First-principles data

DFT-r2SCAN run on La2Rh intermetallic (Pnma), (011)-oriented surface finished: specific surface energy = 0.82 J/m^2
DFT-HSE06 run on thallium copper thorium selenide (TlCuThSe3) (Cmcm) finished: formation energy per atom = -1.25 eV atom⁻¹
r2SCAN, with independent particles run on calcium zinc germanide (Ca3Zn2Ge3) (Cmcm) finished: film extinction coefficient at 193 nm = 2.01, index of refraction of the film at 193 nm = 1.18
r2SCAN+rVV10 run on PrSbTe (P4/nmm) finished: calculated density = 7.14 g cm⁻³, decomposition energy (negative if stable) = -109 meV per atom, DOS at E_F = 0.19 per eV per atom
DFT-r2SCAN run on thorium tin carbide (Th3SnC) (Cmcm) finished: magnetic moment = 0.00 μB/atom
DFT-HSE06 run on Cd2SeS (P3m1) finished: computed smallest direct gap = 1.70 eV
DFT-r2SCAN run on titanium indium carbide (Ti2InC) (P6_3/mmc) finished: √⟨v_F²⟩ = 5.15 10⁵ m/s, intraband plasma frequency for a-axis polarisation = 4.24 eV, ω_p (E ∥ b) = 4.24 eV, plasma frequency along the c axis = 1.74 eV
r2SCAN+rVV10 run on diarsenic pentasulfide (Fdd2) finished: V/N = 28.2 Å³/atom
HSE06 with spin-orbit coupling where it matters, averaged at 300 K, over all directions run on defect chalcopyrite zinc indium telluride finished: average effective mass of holes with the HSE06 hybrid functional = 0.52 m0
DFT-HSE06 run on BaPbTeO6 (P312) finished: V/N = 16.6 Å³/atom
DFT-r2SCAN run on scandium selenide (Sc5Se3) (Pnma), (010)-oriented surface finished: specific surface energy = 0.71 J/m^2
DFT-r2SCAN run on barium bismuth oxide (Ba2Bi2O5) (P2_1/c) finished: ε_elec from r2SCAN = 4.87
DFT-r2SCAN run on strontium iridium germanide (Sr2Ir2Ge) (Immm) finished: V/N = 22.6 Å³/atom
DFT-r2SCAN run on TaWCo6 (P-6m2) finished: calculated density = 12.71 g cm⁻³, decomposition energy (negative if stable) = 56 meV per atom, cohesive energy (E_coh) = 5.53 eV atom⁻¹, DOS at E_F = 0.53 per eV per atom
DFT-HSE06 run on ordered Mg0.5Cd0.5Se (P-4m2) finished: computed bandgap = 2.44 eV
r2SCAN+rVV10 run on bismuth selenide (Bi8Se3) (R-3m), (01-15)-oriented surface finished: work function Φ = 4.11 eV
DFT-r2SCAN run on Ti3Nb2B6 (Cmmm) finished: E_p,mid/E_p,max of the three principal plasma energies = 0.70, solar absorptance of a flat surface = 47 %, T_vis (daylight, 200 nm thick film) = 0.00 %, −ε_1/ε_2 at 555 nm = 0.00, reflectance at 555 nm = 48 %, variation of reflectance R with polarisation at 555 nm = 5 points
DFT-r2SCAN run on barium indium germanide (Ba2In7Ge) (P4mm) finished: V/N = 29.5 Å³/atom
DFT-r2SCAN run on scandium hafnium nitride (Sc2Hf3N4) (C2/m) finished: bulk modulus K = 204 GPa
r2SCAN+rVV10 run on Ba3Ge2As4 (P2_1/c) finished: magnetic moment = 0.00 μB/atom
perturbation theory (r2SCAN) run on cadmium beryllium telluride (CdBe4Te5) (I-4m2) finished: high-frequency dielectric constant ε_∞ used in the AMSET calculation = 7.1
r2SCAN, from the optical spectrum run on Y5CSe4 (R-3m) finished: ħω_p (Drude) = 4.27 eV
DFT-r2SCAN run on Tl2CuAsO4 (P21) finished: modulus of elasticity in shear = 8 GPa, Young's modulus E = 21 GPa
DFT-r2SCAN run on BiIrO4 (C2/c), (100) surface finished: work function Φ = 4.01 eV